{"formula": "AlSe", "sg": "P6_3/mmc", "xc": "the study of doping limits (r2SCAN+rVV10, against HSE06's band edges)", "EC − EF at the n-type doping limit [eV]": -0.91, "p-type dopability limit above the valence band edge [eV]": -0.27}
{"formula": "In4SbAs3", "sg": "P-43m", "case": "interstitial Ag", "xc": "the study of a defect (r2SCAN+rVV10, against HSE06's band edges)", "defect formation energy (DFE) with EF at the center of the band gap, under defect-favoring growth conditions [eV]": 0.78, "midgap interstitial formation energy E_form relative to the elemental phase [eV]": 0.78}
{"formula": "RbAu2Sb2(40-1)", "sg": "C2/m", "xc": "r2SCAN+rVV10", "surface energy [J m-2]": 0.43}
{"formula": "Rb2PtTe2(011)", "sg": "Immm", "xc": "band alignment in G0W0 (on r2SCAN's bands)", "G₀W₀ ionisation potential (IP) [eV]": 4.20, "depth of the G0W0 quasiparticle conduction band edge below the vacuum level [eV]": 2.10}